Calculated properties

LaBi2 [Cmce], +2% biaxial strain in the (010) plane, other dimensions held by PBEsol => energy relative to the unstrained cell 8.953 meV/atom, mean in-plane stress, positive in tension 2.223 GPa
Ge₉Si [R3m, rhombohedral], (0001)-plane biaxial strain: +2.4% by PET-OMAD-S (machine-learned potential) => energy relative to the unstrained cell 11.76 meV/atom, mean in-plane stress, positive in tension 3.296 GPa
GeSiO4 [I41md], -0.5% uniaxial strain along [110] by rigid-ion Morse (force field) => energy relative to the unstrained cell 0.243 meV/atom, uniaxial stress, positive in tension -1.747 GPa
CoRuNb [Imma, orthorhombic], (100)-plane biaxial strain: -1% by PET-OMat-S (machine-learned potential) => energy relative to the unstrained cell 3.436 meV/atom, mean in-plane stress, positive in tension -3.950 GPa
Sn₂TiS₃Se₃, 2D sheet, uniaxial strain of -0.5% parallel to the shortest primitive vector by r2SCAN => energy relative to the unstrained cell 0.222 meV/atom, uniaxial stress, positive in tension -0.306 N/m
AlGa₂As₂Sb [I-4m2, tetragonal], +1% biaxial strain parallel to (001), zero out-of-plane strain by PBEsol => energy relative to the unstrained cell 2.174 meV/atom, mean in-plane stress, positive in tension 1.392 GPa
LaBiAl2O6 [P42/mcm], +0.5% uniaxial strain along [100] by PET-OMat-S+D3(BJ) (machine-learned potential) => energy relative to the unstrained cell 0.253 meV/atom, uniaxial stress, positive in tension 1.474 GPa
GaIn₂As₃ [Imm2, orthorhombic], (001)-plane biaxial strain: -1% by PBE => energy relative to the unstrained cell 1.566 meV/atom, mean in-plane stress, positive in tension -0.826 GPa